monoclinic HfO2 [P21/c], C on O's site next to La on Hf's site, charge 0, spin 1/2, on the O site with 4 Hf at a mean 2.20 Å, about C1 symmetry, nucleus: O with 4 Hf at 2.12 to 2.35 Å, 2.6 Å from the atom with the most spin / r2SCAN on HSE06 geometries / ¹⁷O quadrupolar coupling constant C$_Q$ -1.40 MHz / local spin population from Voronoi analysis 0.029 electrons